DFT results

| crystal | symmetry | case | functional | result | experimental value |
|---|---|---|---|---|---|
| stannite SnHgCu2Se4 | - | - | PET-OMAD-S+D3(BJ) (machine-learned potential) | orientation-averaged phonon thermal conductivity at 300 K 1.272 W/(m·K); κ_L (⊥ c, 300 K) 1.433 W/(m·K); lattice contribution to the c-axis thermal conductivity at 300 K 0.950 W/(m·K); isotropic average of the lattice thermal conductivity tensor at 300 K in the absence of isotopic disorder 1.278 W/(m·K) | - |
| calcium metaniobate (CaNb2O6) | C2/m | -1% biaxial strain parallel to (001) | DFT (r2SCAN) | frequency of the lowest Γ-point optical mode (negative values denote imaginary frequencies) 148.6 cm⁻¹; average high-frequency dielectric constant 3.966; isotropically averaged refractive index n(λ → ∞) 1.991 | CaNb2O6 (fersmite, Pbcn): refractive index = 2.07 (at 589 nm, least principal value, natural mineral, about 6 wt% rare-earth oxides and 2 wt% TiO2) |